{"formula": "detachment of CO from surface-bound Ir(CO), with both CO and Ir staying adsorbed, on Ir(100)", "xc": "r2SCAN+rVV10//rev-vdW-DF2", "remark": "the same calculation in rev-vdW-DF2 missed its lab check", "Ea from the adsorbed reactant [eV]": 0.48}
{"formula": "surface reaction CCHC(ads) → CHC(ads) + C(ads) on nitrogen-covered Rh(111) (6.0 N atoms/nm²)", "case": "1.01 nm² cell", "xc": "RPBE//rev-vdW-DF2", "remark": "the layer has a lower arrangement that the search missed", "Ea from the adsorbed reactant [eV]": 1.58, "reverse activation barrier from the separately adsorbed products [eV]": 0.81, "transition-state destabilisation relative to the clean surface, both energies referenced to the gas (positive = less stable) [eV]": 1.36}
{"formula": "elementary step CH3CH(CH3)OH* → CH3CH(CH2)OH* + H* on C6H6-covered Mo(110) with 1.7 preadsorbed C6H6 per nm²", "case": "1.75 nm² cell", "xc": "optB88-vdW//rev-vdW-DF2", "remark": "the same calculation in rev-vdW-DF2 missed its lab check on clean surfaces' barriers", "Ea from the adsorbed reactant [eV]": 1.01}
{"formula": "the reaction Ru(CH3)Cp(CO)2* → Ru(CH3)(CO)2* + (Cp)* on Ru(0001) precovered with 1.9 (Cp) per nm²", "case": "1.59 nm² cell", "xc": "r2SCAN+rVV10//rev-vdW-DF2", "remark": "the same calculation in rev-vdW-DF2 missed its lab check on clean surfaces' barriers; only an estimate, as no saddle converged", "Ea from the adsorbed reactant [eV]": 0.52, "apparent activation energy relative to the gas-phase reactant [eV]": -2.85}